Calculations on layered hexagonal (held flat) Al0.83Sc0.17N with Y on 16.7% of the cation sites (stress-free, one quasi-random Al32Sc8Y8N48 cell) with GGA-PBEsol (remark: the same calculation in HSE06 missed its lab check) yield a theoretical VBM–CBM gap (counting any defect levels) of 1.49 eV.
With optB88-vdW//r2SCAN+rVV10, we obtain for HfI4 adsorbed on a full inhibitor layer of (dimethylamino)trimethylsilane (bound by SiMe3(NMe2) → SiC5H14N* + ½ H2; 2.0 per nm²) on bare W(110) slab (1.48 nm² surface unit cell) (remark: not checked against measurements; it binds more strongly between the inhibitors) an E<sub>ads</sub> of the molecule (negative = bound) of -0.63 eV.
Calculations on the reaction O-H* + HfI4 → O-HfI3* + HI at a full inhibitor layer of acetic acid (bound by AcOH + OH* → C2H3O2* + H2O; 3.4 per nm²) on amorphous SiO2 with 4.1 OH per nm² (1.45 nm² cell, gas at 10 Pa) with transition-state theory on HSE06-D3(BJ)//r2SCAN+rVV10 (remark: not checked against measurements; one patch of a glass that a learned potential made; the slab has a lower form; with estimated vibrations) yield an Arrhenius activation energy for desorption of the gaseous product at 250 °C of 0.48 eV and a log10 of the first-order rate constant for desorption of the gaseous product in s⁻¹ at 250 °C of 10.5.
With ωB97M-V/SMD//B3LYP-D4 with no outer waters, we obtain for the aqueous conversion of [Cu(C2H6O7P2)(H2O)]⁻ (distorted T-shaped, singlet, ligand bound by 2 phosphoryl O, protonated at alcohol O and phosphoryl O ×2) to [Cu(C2H6O7P2)(H2O)2]⁻ (tetrahedral, singlet, ligand bound by 2 phosphoryl O, protonated at alcohol O and phosphoryl O ×2) (balanced by liquid water; ligand, in any protonation state: 1-hydroxyethane-1,1-diphosphonate) (remark: not checked against measurements) a change in standard Gibbs free energy at 25 °C of 5.8 kJ mol⁻¹.
With HSE06 ΔSCF on r2SCAN geometries, we obtain for an O atom (of a hydroxyl; neighbours Ga at 1.90 Å (which has 4 O), Zn at 2.07 Å (5 O); H at 0.978 Å; 0.98 Å from the defect) at interstitial H (charge +1; as a hydroxyl; nearest metals Ga at 2.4 Å, Zn at 2.6 Å, Zn at 2.8 Å, Ga at 2.8 Å and In at 3.0 Å) in amorphous oxide with a metal composition of In:Ga:Zn = 1:1:2 (remark: a learned potential made the glass; without the cell's charged background, about 0.2 eV higher per unit of positive charge) an E<sub>B</sub>(O 1s) − ⟨E<sub>B</sub>(O 1s, defect-free film)⟩ of 2.02 eV.
With ωB97M-V//ωB97X-D3(BJ), we obtain for the gas-phase dissociation V(OMe)2⁻ → V(OMe) + OCH3⁻ (remark: not checked against measurements) a dissociation energy at 0 K of 3.63 eV.
With r²SCAN, we obtain for a vacant oxygen site paired with nitrogen on the oxygen site in C-type yttrium oxide (global-minimum configuration found for each charge state) (remark: the supercell may bias an open shell's anisotropy; not checked against measurements) a lowest eigenvalue of the elastic dipole tensor in charge state 0 (positive for lattice expansion) of 1.5 eV, an intermediate eigenvalue of the elastic dipole tensor in charge state 0 (positive for lattice expansion) of 2.8 eV and a maximum eigenvalue of the elastic dipole tensor P<sub>ij</sub> for q = 0 (positive = expansive) of 5.9 eV.
Calculations on CH<sub>3</sub>C(O)CC(CH<sub>3</sub>)O(ads) → CH<sub>3</sub>CCC(CH<sub>3</sub>)O(ads) + O(ads) on the Mo(110) surface with harmonic transition-state theory on optB88-vdW//rev-vdW-DF2 (remark: the same calculation in rev-vdW-DF2 missed its lab check on barriers) yield a log10 of the forward rate constant in s⁻¹ at 200 °C of 9.7, a log10 of the forward rate constant in s⁻¹ at 300 °C of 10.2, a log10 of the forward rate constant in s⁻¹ at 400 °C of 10.6 and a base-10 logarithm of the per-site reverse rate constant in s⁻¹ at 300 °C and unit coverages of -4.8.
With optB88-vdW//r2SCAN+rVV10, we obtain for the reaction ZrCp(NMe2)3 → ZrC11H23N3* (in which the surface's N-Si bond parts; ZrCp(NMe2)3 = (cyclopentadienyl)tris(dimethylamido)zirconium) on amorphous Si<sub>3</sub>N<sub>4</sub> surface with 4.3 NH<sub>2</sub> nm⁻² and 4.3 NH nm⁻² (1.16 nm² surface unit cell) (remark: not checked against measurements; its edge-sharing tetrahedra may be unusually reactive; one patch of a glass that a learned potential made; other bonds change too; the slab has a lower form) a ΔE<sub>rxn</sub> (separated reactants → adsorbed products, surface annealed) of -1.70 eV.
Calculations on the reaction O-[C3H9Si]* + GaCl3 → O-GaCl2* + [C3H9Si]Cl at a full inhibitor layer of (dimethylamino)trimethylsilane (bound by SiMe3(NMe2) + H* → SiC3H9* + C2H7N; 2.7 per nm²) on OH-terminated amorphous Al<sub>2</sub>O<sub>3</sub> (7.2 OH nm⁻²) (A = 1.11 nm², P = 10 Pa) with transition-state theory on HSE06-D3(BJ)//r2SCAN+rVV10 (remark: not checked against measurements; one patch of a glass that a learned potential made; the slab has a lower form; with estimated vibrations) yield a log10(k/s⁻¹) from the adsorbed state at 250 °C of -2.8.
Calculations on the reaction Ir(CH3C(O)CHC(CH2)O)(acac)* → Ir(acac)* + CH3C(O)CHC(CH2)O* on Si-terminated IrSi(011) (axes b < a < c) (acac: acetylacetonate) with rev-vdW-DF2 (remark: this method puts whole depositions too far uphill) yield an energy of reaction with all species adsorbed separately of -0.71 eV.
With r2SCAN+rVV10//rev-vdW-DF2, we obtain for solid Al(C11H13N2O)(Me)2 (C11H13N2O has SMILES CC([O-])=CC(C)=NCc1ccccn1) (molecular solid, orthorhombic Pnma, 4 formula units per unit cell) (remark: the same calculation in rev-vdW-DF2 missed its lab check on differences between like compounds) an electronic energy change on sublimation (no vibrational terms) of 123.8 kJ mol⁻¹ and a sublimation enthalpy at 298 K from the static energy with a −2RT correction of 118.9 kJ mol⁻¹.
Calculations on a bilayer of H-WSTe (Te-W-S from the bottom) on MoSe2 in AbA CaC stacking (sites lettered from the bottom, anions in capitals, strained to a common lattice) with DFT-LDA (remark: not checked against measurements) yield a theoretical VBM–CBM gap of 0.83 eV.
Calculations on the gas-phase dissociative ionization e⁻ + SeMe(iPr) → SeMe + iPr⁺ + 2 e⁻ with B2GP-PLYP-D3(BJ)//ωB97X-D3(BJ) (remark: not checked against measurements) yield a thermochemical threshold at 0 K of 9.80 eV.
With GGA-PBEsol, we obtain for LaRu2As2 [I4/mmm] (r2SCAN structure) an average Fermi velocity of 5.03 ×10⁵ m/s.
Calculations on a 4-layer stack of BN in Ab Ca Ac Ca stacking (stacking notation starts at the bottom, capitals mark anions) with rev-vdW-DF2 (remark: not checked against measurements) yield a lattice constant set equal to that of the freestanding monolayer of 2.509 Å, a per-interface interlayer cohesive energy of 21.06 meV/Å^2, an electrostatic potential of the top vacuum region relative to the bottom one of -138.1 mV and a P_2D (out of plane, positive upward) of -1.223 pC/m.
Calculations on tin on the dysprosium site in bixbyite dysprosium oxide (Wyckoff 8a site with 6 O neighbours, mean distance 2.28 Å, under the most favourable growth conditions, Δμ_Sn = 0 eV and Δμ_Dy = -4.95 eV relative to the elemental phases) with r2SCAN with HSE06 band edges (remark: the guest's 4f shell is frozen; not checked against measurements) yield an E<sub>form</sub> at the VBM (q = +1) of -2.80 eV, an E<sub>form</sub> at the VBM (q = 0) of 1.59 eV, an E<sub>form</sub> at the VBM (q = -1) of 5.17 eV and a formation energy for E<sub>F</sub> in the middle of the band gap of -0.07 eV.
With PBEsol + transition-state theory with r2SCAN vibrations, we obtain for cubic AlSc [Pm-3m, no. 221] (0.2 at.% Sc-rich) (remark: the same calculation in r2SCAN missed its lab check on diffusion in compounds; a lower path may exist) an E<sub>a</sub> of the net-transport (non-tracer) diffusivity of Al at 300 °C of 2.48 eV, a log10 of the mass-transport (non-tracer) diffusion coefficient of Al in cm²/s at 100 °C of -34.9, a log10 of the mass-transport (non-tracer) diffusion coefficient of Al in cm²/s at 300 °C of -23.6 and a log10 of the mass-transport (non-tracer) diffusion coefficient of Al in cm²/s at 400 °C of -20.3.
Calculations on the gas-phase dissociative ionization e⁻ + Si(NHtBu)2 → Si(NHtBu)⁺ + NHtBu + 2 e⁻ with PBE0-D3(BJ)//ωB97X-D3(BJ) (remark: not checked against measurements) yield a thermochemical threshold at 0 K of 10.12 eV.
Calculations on the gas-phase reaction Nb((CH3)3CN)(N(CH3)2)3 → Nb(N(CH3)2)3 + (CH3)3CN with a collision-limit estimate on CCSD(T)//PBE0-D3(BJ) with Lindemann falloff (remark: not checked against measurements; a species has a lower, rearranged form) yield a log10 of the upper-bound first-order rate constant (s⁻¹) at 300 °C under 100 Pa of N<sub>2</sub> of -31.3.
With B3LYP-D4/C-PCM, we obtain for the aqueous cleavage of the Si-O bond of SiF2-O in the ring SiF2O(SiH2O)3 (a cluster model of SiO2) by HF (3 further explicit waters, etchant at 1 mol/L, associative path) (remark: this method missed its lab check) a ΔG(lower → upper point) at T = 25 °C using the barrier-determining pair from ωB97M-V of 56.1 kJ mol⁻¹.
With r2SCAN+rVV10, we obtain for a capacitor at V = 0 (film: wurtzite Al<sub>0.67</sub>Sc<sub>0.33</sub>N (0001), both electrodes: TiN (111) with Ti termination) (8 cation planes thick, ordered alloy with zigzag chains of the rarer cation, rock-salt TiN strained to fit the film, abrupt single-domain model, with 2/3 N added for each outermost cation at its top interface, polarized toward the top interface, planes counted from the interface that the polarization points away from) (remark: not checked against measurements; the electrode is strained by up to 5.6%) a cation–anion polar displacement along the film normal in cation plane 7 of 0.54 Å and a cation–anion polar displacement along the film normal in cation plane 8 of 0.57 Å.
With RPBE-D3//r2SCAN+rVV10, we obtain for InEt3 adsorbed on hydroxylated wurtzite ZnO(0001), with 5.6 bridging OH per nm² (undissociated, 0.92 molecules/nm²) (remark: not checked against measurements; the slab has an unscreened polarization field; at best metastable, as a reacted form is lower in r2SCAN+rVV10; a bond of the surface opens) a ΔE<sub>ads</sub> (negative means binding) of -1.83 eV.
With r2SCAN+rVV10 on r2SCAN geometries, we obtain for an extra Bi atom in hydrogenated amorphous silicon carbonitride (SiCN:H) with 39% H (charge +2, Fermi level at mid-gap, mean over cells' lowest sites) (remark: not checked against measurements; the glass is a bond-switching model; the glass settled further in some cells) a solution energy with bulk bismuth as the reference state of 4.27 eV and a solution energy relative to a free bismuth atom of 1.72 eV.